Calculated properties

[rev-vdW-DF2] NbF5(ads) → NbF4(ads) + F(ads) on Si-terminated NbSi2(10-12), N(CH3)2-precovered at 3.3 nm⁻², 1.53 nm² cell (remark: the surface itself rearranges; the search may have missed a lower arrangement of the layer): breaking Nb-F bond distance at the TS = 2.56 Å, ν‡ (magnitude of the imaginary frequency, fixed slab) = 64 cm⁻¹, total net Bader charge of the adsorbed species in the TS geometry = -2.12 e, zero-point energy contribution to the forward activation barrier = -0.01 eV